Simulation summary

CHCHC(C)O(ads) on Mo(321); rev-vdW-DF2 (remark: this method missed its lab check); formation energy (against CH4(g), H2O(g) and H2(g)): 2.38 eV